According to PBEsol on r²SCAN geometries, Fe impurity in TiC in Fm-3m, cubic (Δμi ≤ 0 and vacancy E_f ≥ 0 as the only bounds on the rich limits, no limits from other compounds) (remark: the same calculation in r2SCAN missed its lab check; this route is in doubt) has a Q (V_Ti mechanism, equilibrium, Ti-rich, from the most stable site) of 10.24 eV, a Q (V_C mechanism, equilibrium, Ti-rich, from the most stable site) of 3.28 eV, a Q (V_Ti mechanism, equilibrium, C-rich, from the most stable site) of 9.57 eV and a Q (V_C mechanism, equilibrium, C-rich, from the most stable site) of 5.28 eV.